First-principles data

- Ga2SeS, sheet: HSE06@PBE calculated band gap 3.2 eV
- monoclinic ordered W0.5Mo1.5N [Cm]: PET-OMAD-S (machine-learned potential) volume 12 Å³ per atom
- tetragonal In3As2Sb [I-4m2]: PET-MAD-S 1.6 (machine-learned potential) bulk modulus 51 GPa
- orthorhombic W3Ge2Si4 [Fmm2]: r2SCAN meta-GGA volume 14 Å³ per atom
- hexagonal La2O2S, +2.4% biaxial (10-10) strain at constant perpendicular cell length: SevenNet-0 (machine-learned potential) energy relative to the unstrained cell 13.92 meV/atom, mean in-plane stress, positive in tension 4.451 GPa
- trigonal In6AsSb5 [P3m1]: SevenNet-0 (machine-learned potential) energy of formation -0.1 eV per atom
- NbTaC2 [R-3m]: MACE-MPA-0 (machine-learned potential) volume 11 Å³ per atom
- orthorhombic InB2AlP4 [Amm2], +2% [001] uniaxial strain: r2SCAN meta-GGA volume 17 Å³ per atom
- SrCaZr2O6 [Pmm2]: DFT (PBEsol) density 4.772 g/cm³, mean distance to the nearest neighbour 2.125 Å, lattice constant a 4.085 Å, lattice constant b 8.174 Å, lattice constant c 4.232 Å, mean distance from the Ca site to its 4 nearest neighbours 2.380 Å
- monoclinic RuCo2NiSi8 [C2/m], +1% biaxial (010) strain at constant perpendicular cell length: revPBE calculated band gap 0.0 eV
- cubic Li2MgSn [Fm-3m]: PBE+SOC density of states within about 0.2 eV of the Fermi level 0.234 states/eV per atom, mean Fermi velocity 7.733 10⁵ m/s
- rhombohedral Ag2TaNbO6 [R3], biaxially strained by +3.6% in the (0001) plane: PET-MAD-S 1.6 (machine-learned potential) energy relative to the unstrained cell 22.06 meV/atom, mean in-plane stress, positive in tension 7.565 GPa